hybrid DFT (HSE06) gives cubic AlCs3F6 a calculated band gap of 8.59 eV.

hybrid DFT (HSE06) predicts that Zn3Cs2SiP4 (C222, #21) has a calculated band gap of 1.26 eV.

When YTe (Fm-3m) is measured, the band gap is 0 eV (a metal, no gap). DFT (PBE) predicts that rock-salt YTe (Fm-3m) has a calculated band gap of 0.00 eV.

r²SCAN+rVV10 gives HfAu2Tl2Se4 (C222, #21) (without spin polarization) a calculated band gap of 1.16 eV.

hybrid DFT (HSE06) gives IrLaF6 (R-3m, #166) a calculated band gap of 4.51 eV.

hybrid DFT (HSE06) predicts that SnRbF3 (R3m, #160) has a calculated band gap of 4.54 eV.

hybrid DFT (HSE06) gives PdK2I4 (P4/mmm, #123) a calculated band gap of 1.57 eV.

r²SCAN+rVV10 gives CaLi2I4 (Pmn21, #31) a calculated band gap of 3.64 eV.

DFT (r2SCAN) gives W2TaN3 (P4/mmm, #123) a calculated band gap of 0.00 eV.

GW (G0W0 from r²SCAN) gives PtNa2H4 (I4/mmm, #139) (start: r²SCAN) a calculated band gap of 4.45 eV.

hybrid DFT (HSE06) gives ThLiI4 (P-1, #2) a calculated band gap of 0.00 eV.

Experimentally, LiF (NaCl structure, Fm-3m) has a band gap of 13.6 eV. r²SCAN+rVV10 predicts that LiF (Immm) has a calculated band gap of 7.11 eV.

DFT (r2SCAN) predicts that NiScP (F-43m, #216) has a calculated band gap of 0.69 eV.

DD-r²SCANH with spin-orbit coupling gives Hf2LuCsO6 (P-3m1, #164) a calculated band gap of 5.06 eV.

PBE0 gives ScBe2F7 (C2, #5) a calculated band gap of 10.21 eV.

hybrid DFT (HSE06) predicts that lautite (CuAsS) (Pnma, #62) has a calculated band gap of 0.58 eV.

HSEsol predicts that AgRbCsIBr2 (Pnma, #62) has a calculated band gap of 3.81 eV.

DD-r²SCANH with spin-orbit coupling predicts that LiKGeF6 (R3, #146) has a calculated band gap of 13.62 eV.

r²SCAN+rVV10 gives Zr3LuTlS8 (R-3m, #166) a calculated band gap of 1.11 eV.

hybrid DFT (HSE06) gives BeCaSiO4 (I-4, #82) a calculated band gap of 7.30 eV.

r²SCAN+U gives CoCuRbF6 (Cc, #9) a calculated band gap of 0.73 eV.

HSEsol gives Al2Rb2Se3S (C2/c, #15) a calculated band gap of 3.46 eV.

hybrid DFT (HSE06) predicts that La3O3TeI (P4/nmm, #129) has a calculated band gap of 2.91 eV.

hybrid DFT (HSE06) gives LaAu3I6 (R-3) a calculated band gap of 3.14 eV.

DFT (r2SCAN) predicts that NbMg2N3 (C2/m, #12) has a calculated band gap of 1.19 eV.

hybrid DFT (HSE06) gives AuRhTeBr2 (P21/m) a calculated band gap of 1.71 eV.

DFT (PBE) gives LiB6S3 (R-3, #148) a calculated band gap of 1.17 eV.

r²SCANh gives Lu3KO5 (Pmn21, #31) a calculated band gap of 5.28 eV.

DD-r²SCANH with spin-orbit coupling predicts that SrCa2O6 (P63/mmc, #194) has a calculated band gap of 7.03 eV.

hybrid DFT (HSE06) predicts that Hg3TeS2 (C2, #5) has a calculated band gap of 1.38 eV.

DFT (r2SCAN) predicts that GaFe2Sc (I4/mmm, #139) has a calculated band gap of 0.00 eV.

hybrid DFT (HSE06) predicts that NaRh2O3(OH) (P21/m) has a calculated band gap of 3.16 eV.